First-principles data

Cd31MoO16Te16 in C2, #5 by r2SCAN (remark: the magnetic order is undecided) → net magnetic moment 0.02 μB/atom
Sr3AlO4F in I4/mcm by r2SCAN → net magnetic moment 0.00 μB/atom
TmMgIn in P-62m, #189 by r2SCAN → volume 24.5 Å³/atom
HfZrIr in Pnma, (001) surface by r2SCAN → work function 3.39 eV